Calculations on an O vacancy near the interface of amorphous Al2O3 on amorphous SiO2 (5.9 Å into the amorphous SiO2 from interface 2, at a site bonded to 2 Si, Fermi level at the VBM of amorphous Al2O3, against O2 molecules) with r²SCAN (remark: one site in one model; not checked against measurements) yield a formation energy (charge 0) of 5.31 eV.